Computed values

Within harmonic transition-state theory on optB88-vdW//rev-vdW-DF2, Co(CO)_ads → Co_ads + CO_ads on Co/Si-terminated CoSi2(110) (remark: the same calculation in rev-vdW-DF2 missed its lab check on barriers) is found to have a log10 k_fwd (s⁻¹) at 200 °C of 6.5, a log10 k_fwd (s⁻¹) at 300 °C of 7.6, a log10 k_fwd (s⁻¹) at 400 °C of 8.3 and a log10 of the reverse rate constant in s⁻¹ at 300 °C, per site at unit coverages of 5.7.

the splitting of Ta(CH3)2* into Ta(CH3)* and CH3* on the TaSi2(10-12) surface with silicon as the outermost layer was studied in harmonic transition-state theory on rev-vdW-DF2 (remark: this method missed its lab check on barriers), where its log10 k_fwd (s⁻¹) at 200 °C equals 10.1, its log10 k_fwd (s⁻¹) at 300 °C equals 10.5, its log10 k_fwd (s⁻¹) at 400 °C equals 10.8 and its log10 of the reverse rate constant in s⁻¹ at 300 °C, per site at unit coverages equals 6.1.

Within harmonic transition-state theory on r2SCAN+rVV10//rev-vdW-DF2, SiClF* → SiCl* + F* on the Si-terminated tetragonal MoSi2(112) surface (remark: the same calculation in rev-vdW-DF2 missed its lab check on barriers; the saddle has no imaginary mode on a rigid slab; the surface itself rearranges) is found to have a log10 k_fwd (s⁻¹) at 200 °C of 4.8, a log10 k_fwd (s⁻¹) at 300 °C of 6.1 and a log10 k_fwd (s⁻¹) at 400 °C of 7.0.

the loss of one F atom from adsorbed CF2 to the Ir(211) surface, leaving CF* and F* was studied in harmonic transition-state theory on optB88-vdW//rev-vdW-DF2 (remark: the same calculation in rev-vdW-DF2 missed its lab check on barriers), where its log10 k_fwd (s⁻¹) at 200 °C equals 5.8, its log10 k_fwd (s⁻¹) at 300 °C equals 7.0, its log10 k_fwd (s⁻¹) at 400 °C equals 7.8 and its log10 of the reverse rate constant in s⁻¹ at 300 °C, per site at unit coverages equals 1.7.

the reaction AlH3(N(CH3)3)* → AlH3* + N(CH3)3* on Al-terminated Al3Ti(110) was studied in harmonic transition-state theory on RPBE//rev-vdW-DF2, where its log10 k_fwd (s⁻¹) at 200 °C equals 8.6, its log10 k_fwd (s⁻¹) at 300 °C equals 9.4, its log10 k_fwd (s⁻¹) at 400 °C equals 10.0, its log10 of the reverse rate constant in s⁻¹ at 300 °C, per site at unit coverages equals 7.9 and its log10 γ at 300 °C, γ = reaction probability per gas-surface collision equals -3.2.

*CH3CH2OH + *Br → *CH3CH2O + *HBr on W(110) was studied in harmonic transition-state theory on RPBE//rev-vdW-DF2, where its log10 of the forward reaction rate per site in s⁻¹ at unit coverages and 200 °C equals -0.8, its log10 of the forward reaction rate per site in s⁻¹ at unit coverages and 300 °C equals 1.7, its log10 of the forward reaction rate per site in s⁻¹ at unit coverages and 400 °C equals 3.4 and its log10 of the reverse rate constant in s⁻¹ at 300 °C, per site at unit coverages equals 9.9.

Within harmonic transition-state theory on RPBE//rev-vdW-DF2, the reaction Mo((CH3)3CN)2(N(CH3)2)2* → Mo((CH3)3CN)(N(CH3)2)2* + (CH3)3CN* on Mo(110) precovered with 2.3 (CH3)3CN per nm² (surface cell area 1.75 nm²) (remark: may be too fast, as any rise to the separated fragments isn't counted; the reactant is unbound in this method, so this means little) is found to have a log10 k_fwd (s⁻¹) at 200 °C of 2.2, a log10 k_fwd (s⁻¹) at 300 °C of 4.0 and a log10 k_fwd (s⁻¹) at 400 °C of 5.3.

the reaction AlH(Me-amd)* → Al(Me-amd)* + H* on Al-terminated θ-CuAl2(001) (Me-amd: N,N'-dimethylacetamidinate) was studied in harmonic transition-state theory on r2SCAN+rVV10//rev-vdW-DF2 (remark: the same calculation in rev-vdW-DF2 missed its lab check on barriers), where its log10 k_fwd (s⁻¹) at 200 °C equals 6.6, its log10 k_fwd (s⁻¹) at 300 °C equals 8.0, its log10 k_fwd (s⁻¹) at 400 °C equals 9.0 and its log10 of the reverse rate constant in s⁻¹ at 300 °C, per site at unit coverages equals 10.4.

the formation of Mo(NH2)* and Br* from Mo(NH2)Br* on the Mo/N-terminated β-Mo2N(001) slab was studied in harmonic transition-state theory on optB88-vdW//rev-vdW-DF2 (remark: the same calculation in rev-vdW-DF2 missed its lab check on barriers; the program warned about an electronic state), where its log10 k_fwd (s⁻¹) at 200 °C equals 6.4, its log10 k_fwd (s⁻¹) at 300 °C equals 7.5 and its log10 k_fwd (s⁻¹) at 400 °C equals 8.3.

the loss of one H atom from adsorbed AlH2 to the Ru(0001) surface, leaving AlH* and H* was studied in harmonic transition-state theory on rev-vdW-DF2 (remark: this method missed its lab check on barriers), where its log10 k_fwd (s⁻¹) at 200 °C equals 13.0, its log10 k_fwd (s⁻¹) at 300 °C equals 13.1, its log10 k_fwd (s⁻¹) at 400 °C equals 13.1 and its log10 of the reverse rate constant in s⁻¹ at 300 °C, per site at unit coverages equals 12.2.

the reaction SiCl2* → SiCl* + Cl* on Si-terminated TiSi(210) (axes b < c < a) was studied in harmonic transition-state theory on optB88-vdW//rev-vdW-DF2 (remark: the same calculation in rev-vdW-DF2 missed its lab check on barriers), where its log10 k_fwd (s⁻¹) at 200 °C equals 11.8, its log10 k_fwd (s⁻¹) at 300 °C equals 12.0, its log10 k_fwd (s⁻¹) at 400 °C equals 12.1, its log10 of the reverse rate constant in s⁻¹ at 300 °C, per site at unit coverages equals 11.2 and its log10 γ at 300 °C, γ = reaction probability per gas-surface collision equals 0.0.

the reaction CH2OH* → HCHO* + H* on Pt(111) was studied in harmonic transition-state theory on RPBE//rev-vdW-DF2, where its log10 k_fwd (s⁻¹) at 200 °C equals 3.2, its log10 k_fwd (s⁻¹) at 300 °C equals 4.7, its log10 k_fwd (s⁻¹) at 400 °C equals 5.7 and its log10 of the reverse rate constant in s⁻¹ at 300 °C, per site at unit coverages equals 10.4.